At the transition-state theory on ωB97M-V//PBE0-D3(BJ) level, the gas-phase reaction Rh(allyl)(C2H4)2 + NH3 → Rh(NH2)(C2H4)2 + propene (remark: not checked against measurements; the saddle lies below the separated products; the barrier from the reactants' complex may be much higher) shows a log10 of the rate per molecule in s⁻¹ under 100 Pa of the co-reactant (200 °C) of -8.7, a log10 of the rate per molecule in s⁻¹ under 100 Pa of the co-reactant (300 °C) of -6.8 and a log10 of the rate per molecule in s⁻¹ under 100 Pa of the co-reactant (400 °C) of -5.5.
At the ωB97X-D3(BJ) level, gaseous TiCl3(OPh)⁻ (doublet, anion of: trichloro(phenoxo)titanium) shows a zero-point energy of 2.674 eV.
According to r²SCAN, a Zn atom (neighbours O at 1.91, 1.92 and 2.08 Å; nearest metal Ga at 2.82 Å; 1.88 Å from the defect) at an O vacancy (charge +1; the missing O was bonded to 1 In, 1 Ga and 1 Zn; nearest metals In at 1.7 Å, Zn at 1.9 Å, Ga at 2.7 Å, Zn at 2.9 Å and Zn at 3.6 Å) in low-density a-InGaZnO4 (ρ = 4.75 g/cm³) (remark: a learned potential made the glass; this form is never the stable one in HSE06) has a net s spin on the atom (in its PAW sphere) of 0.049 electrons, a net p spin on the atom (in its PAW sphere) of 0.049 electrons and a net d spin on the atom (in its PAW sphere) of 0.007 electrons.
According to r²SCAN, wurtzite AlN alloyed with Lu at 16.7% of the cation sites ((0001) film at -3% biaxial strain, one quasi-random Al40Lu8N48 cell, lowest unconstrained path found for polarization reversal in 48 formula units) (remark: not checked against measurements) has a switching barrier of 78.8 meV per formula unit.
According to transition-state theory on r2SCAN+rVV10, the reaction B-O + H2O → B-OH + H-O of one molecule with one B-O bond in borosilicate glass (Si30B8O72 model, Si:B = 15:4) (at one 1.36 Å bond picked as typical, with the attacked B bonded to 3 O, and the leaving O to 1 B and 1 Si at an angle of 125° to the bond) (remark: not checked against measurements; the glass is a bond-switching model; may be several orders of magnitude too high; no tunnelling or back reaction) has a log10 of the rate constant in s⁻¹ (once the molecule is beside the bond, 25 °C) of -4.2 and a log10 of the rate per bond in s⁻¹ (in equilibrium with the gas at 1 bar, 25 °C) of -6.2.
At the rev-vdW-DF2 level, the elementary step cyclo[CH(SiI3)CHCHCHCH]* ⟶ cyclo[CH(SiI2)CHCHCHCH]* + I* on the Ni-terminated (100) facet of δ-Ni2Si in the cell setting b < a < c (remark: this method missed its lab check) shows an activation barrier from the adsorbed reactant of 0.05 eV and an energy of the transition state relative to the gas-phase reactant of -2.68 eV.
According to LDA, the perovskite phase of GdScO3 (stress-free, space group Pnma, pseudocubic axes a ≤ b ≤ c) (remark: the same calculation in r2SCAN+rVV10 missed its lab check) has a soft-mode frequency along a of 137 cm-1, a soft-mode frequency along b of 174 cm-1, a soft-mode frequency along c of 174 cm-1, a soft-mode share of the ionic permittivity along a of 0.60, a soft-mode share of the ionic permittivity along b of 0.28 and a soft-mode share of the ionic permittivity along c of 0.28.
At the CCSD(T)//ωB97X-D3(BJ) level, the gas-phase dissociative ionization e⁻ + C2HF3 → CHF=CF⁺ + F + 2 e⁻ (parent molecule: trifluoroethylene) (remark: a ground state's spin is unsure) shows a thermochemical threshold energy at 0 K of 15.28 eV.
At the HSE06 level, Hf0.5Zr0.5O2:Al (18.8 cat%) in the monoclinic P21/c phase with compensating V_O on 4.69% of sites (stress-free, one quasi-random Hf13Zr13Al6O61 cell) (remark: not checked against measurements) shows a shortest edge of the pseudocubic cell of 5.056 Å, a middle edge of the pseudocubic cell of 5.127 Å and a longest edge of the pseudocubic cell of 5.219 Å.
At the transition-state theory on HSE06-D3(BJ)//r2SCAN+rVV10 level, tetrakis(dimethylamido)hafnium adsorbed on amorphous MoO3 with 4.1 OH/nm² (model of the native oxide on Mo) (1.46 nm² cell) (remark: not checked against measurements; an electron probably moves on adsorption; one patch of a glass that a learned potential made) shows a Arrhenius activation energy of molecular desorption (250 °C) of 2.03 eV, a log10 of the rate constant of molecular desorption in s⁻¹ (150 °C) of -3.8, a log10 of the rate constant of molecular desorption in s⁻¹ (250 °C) of 0.8, a log10 of the rate constant of molecular desorption in s⁻¹ (350 °C) of 4.0 and a log10 of the rate constant of molecular desorption in s⁻¹ (450 °C) of 6.2.
At the harmonic transition-state theory on RPBE//rev-vdW-DF2 level, the reaction HMe-amd* → Me-amd* + H* on Al/Ni-terminated NiAl(110) (HMe-amd: N,N'-dimethylacetamidine, Me-amd: N,N'-dimethylacetamidinate) shows a log10 of the backward rate constant in s⁻¹ (300 °C, per site at unit coverages) of 3.7 and a log10 of the reaction probability per collision from the gas (300 °C) of -10.1.
At the optB88-vdW//rev-vdW-DF2 level, the reaction Ir(MeCp)(chd)* → Ir(chd)* + (MeCp)* on Ir(111) precovered with 3.7 NH per nm² (1.61 nm² cell, chd: 1,3-cyclohexadiene) (remark: the same calculation in rev-vdW-DF2 missed its lab check on clean surfaces' barriers; the search may have missed a lower arrangement of the layer; the clean surface's value is doubtful; DFT didn't follow the whole path; it binds differently on the clean surface) shows an energy of the transition state less that on the clean surface, both relative to the gas of 0.80 eV.